Calculated properties

Calculations on trigonal kalsilite (KAlSiO$_{4}$) (-3% (0001) biaxial strain, out-of-plane dimension fixed) with GLLB-SC yield an effective mass of electrons of 0.54 m0. With r2SCAN meta-GGA, we obtain for potassium tantalate (space group #221) (under biaxial strain of +0.8% in the (111) plane) (remark: doubtful: the result may have an error that comes from the set-up or the analysis) an effective mass of electrons of 0.42 m0. In experiments on unstrained KTaO3 (perovskite, Pm-3m), the electron mass is 0.8 m_e (density-of-states, Seebeck coefficient). Calculations on Hf1 O6 Pb1 Sr2 (space group #87) with r2SCAN+rVV10 yield an effective mass of electrons of 0.41 m0. Calculations on cadmium metastannate (space group #155) (under biaxial strain of -1.5% in the (0001) plane) with GGA-PBEsol yield an effective mass of electrons of 0.16 m0.